Computed values

Calculations on CrGe$_2$O$_6$ (No. 38) with r²SCAN+U yield a formation energy of -1.9 eV/atom. With r2SCAN meta-GGA, we obtain for Na$_2$Ta$_2$W$_7$H$_{11}$ (No. 119) a formation energy of -0.1 eV/atom.